Simulation summary

* the reaction CH2CHCCH* → CH2CHCC* + H* on Mo(110): harmonic transition-state theory on rev-vdW-DF2 (remark: this method missed its lab check on barriers) log10(k<sub>1</sub>/s⁻¹), forward step, T = 200 °C 2.8, log10(k<sub>1</sub>/s⁻¹), forward step, T = 300 °C 4.7, log10(k<sub>1</sub>/s⁻¹), forward step, T = 400 °C 6.0, common logarithm of the rate constant of the back reaction in s⁻¹ per site, at 300 °C and unit coverages 3.7, log10 of the probability of reaction per surface impingement from the gas at 300 °C 0.0
* SiHCl<sub>3</sub>* → SiHCl<sub>2</sub>* + Cl* on the Si-terminated tetragonal MoSi<sub>2</sub>(112) surface: harmonic transition-state theory on rev-vdW-DF2 (remark: this method missed its lab check on barriers) log10(k<sub>1</sub>/s⁻¹), forward step, T = 200 °C 6.7, log10(k<sub>1</sub>/s⁻¹), forward step, T = 300 °C 7.7, log10(k<sub>1</sub>/s⁻¹), forward step, T = 400 °C 8.3, common logarithm of the rate constant of the back reaction in s⁻¹ per site, at 300 °C and unit coverages -3.6, log10 of the probability of reaction per surface impingement from the gas at 300 °C -5.2
* CH<sub>3</sub>CH<sub>2</sub>OH* + F* → CH<sub>3</sub>CH<sub>2</sub>O* + HF* step on the (111) surface of Rh: harmonic transition-state theory on RPBE//rev-vdW-DF2 (remark: a lower minimum lies just before the saddle) log10 k<sub>fwd</sub> (s⁻¹ per site, unit coverages) at 200 °C 13.0, log10 k<sub>fwd</sub> (s⁻¹ per site, unit coverages) at 300 °C 13.1, log10 k<sub>fwd</sub> (s⁻¹ per site, unit coverages) at 400 °C 13.1
* the reaction AlH(CH3)2Cl* + TaCl4* → Al(CH3)2Cl* + TaHCl4* on Al-terminated Al3Ta(110): harmonic transition-state theory on rev-vdW-DF2 (remark: this method missed its lab check on barriers; the program warned about an electronic state; the barrier may be too low, as DFT didn't follow the whole path; a much lower path may exist) log10 k<sub>fwd</sub> (s⁻¹ per site, unit coverages) at 200 °C -3.8, log10 k<sub>fwd</sub> (s⁻¹ per site, unit coverages) at 300 °C -1.1, log10 k<sub>fwd</sub> (s⁻¹ per site, unit coverages) at 400 °C 0.9
* surface reaction Al(N(CH<sub>3</sub>)<sub>2</sub>)2Br(ads) → Al(N(CH<sub>3</sub>)<sub>2</sub>)2(ads) + Br(ads) on aluminum-terminated γ-TiAl(110): harmonic transition-state theory on r2SCAN+rVV10//rev-vdW-DF2 (remark: the same calculation in rev-vdW-DF2 missed its lab check on barriers; the slab's lower magnetic state isn't used) log10(k<sub>1</sub>/s⁻¹), forward step, T = 200 °C 8.8, log10(k<sub>1</sub>/s⁻¹), forward step, T = 300 °C 9.5, log10(k<sub>1</sub>/s⁻¹), forward step, T = 400 °C 10.0, common logarithm of the rate constant of the back reaction in s⁻¹ per site, at 300 °C and unit coverages 11.2, log10 of the probability of reaction per surface impingement from the gas at 300 °C 0.0
* reaction Al(C2H5)3* → Al(C2H5)2* + C2H5* on Al-terminated θ-CuAl2(001) precovered with 2.2 dmap per nm², 1.83 nm² cell, dmap: 1-dimethylamino-2-propoxide: harmonic transition-state theory on rev-vdW-DF2 (remark: this method missed its lab check on clean surfaces' barriers; the surface itself rearranges; it may split as it lands; the layer rearranges into a higher form than its reference, and a lower one may exist; may be too fast, as any rise to the separated fragments isn't counted) log10(k<sub>1</sub>/s⁻¹), forward step, T = 200 °C 1.2, log10(k<sub>1</sub>/s⁻¹), forward step, T = 300 °C 3.0, log10(k<sub>1</sub>/s⁻¹), forward step, T = 400 °C 4.3
* scission of surface-bound CHC(O)O into surface-bound CO<sub>2</sub> and CH on Cu(111): harmonic transition-state theory on r2SCAN+rVV10//rev-vdW-DF2 (remark: the same calculation in rev-vdW-DF2 missed its lab check on barriers) log10(k<sub>1</sub>/s⁻¹), forward step, T = 200 °C 4.5, log10(k<sub>1</sub>/s⁻¹), forward step, T = 300 °C 6.1, log10(k<sub>1</sub>/s⁻¹), forward step, T = 400 °C 7.2, common logarithm of the rate constant of the back reaction in s⁻¹ per site, at 300 °C and unit coverages 6.0
* decomposition C<sub>2</sub>H<sub>5</sub>* → CH<sub>3</sub>CH* + H* over Si-terminated PtSi(011), indexed with b < a < c: harmonic transition-state theory on rev-vdW-DF2 (remark: this method missed its lab check on barriers) log10(k<sub>1</sub>/s⁻¹), forward step, T = 200 °C -5.1, log10(k<sub>1</sub>/s⁻¹), forward step, T = 300 °C -2.0, log10(k<sub>1</sub>/s⁻¹), forward step, T = 400 °C 0.2, common logarithm of the rate constant of the back reaction in s⁻¹ per site, at 300 °C and unit coverages 4.5